DFT results

aqueous-phase oxidation of the Si-Si bond of SiH(OSiH3)2-SiH3 (Si native-oxide cluster model) by H2O2 + HF, 3 extra waters included explicitly, relative to the preassociated etchant at 1 M, single-step oxidation path by PBE0-D3(BJ)/SMD//B3LYP-D4 (remark: this method missed its lab check) => Gibbs energy of the reactant complex relative to the separated reactants (25 °C) 33.1 kJ/mol, Gibbs energy of the transition state relative to the separated reactants (2 Si-O bonds form, Si-Si breaks, O-O breaks and 4 H transfers, 25 °C) 95.3 kJ/mol, Gibbs energy of the product complex relative to the separated reactants (25 °C) -503.1 kJ/mol
the aqueous cleavage of the Si-O bond of Si(OH)2F-OSi(OH)3 (a cluster model of SiO2) by HF, 2 further explicit waters, etchant at 1 mol/L, associative path by LC-ωPBE-D3(BJ)/SMD//B3LYP-D4 (remark: this method missed its lab check) => Gibbs energy of the reactant complex relative to the separated reactants (25 °C) 17.9 kJ/mol, Gibbs energy of the first transition state relative to the separated reactants (Si-F forms and H transfer, 25 °C) 46.3 kJ/mol, Gibbs energy of the first intermediate relative to the separated reactants (adduct, 25 °C) 33.6 kJ/mol, Gibbs energy of the second transition state relative to the separated reactants (H transfer, 25 °C) 42.9 kJ/mol, Gibbs energy of the second intermediate relative to the separated reactants (adduct, 25 °C) 37.4 kJ/mol, Gibbs energy of the third transition state relative to the separated reactants (Si-O breaks, 25 °C) 44.9 kJ/mol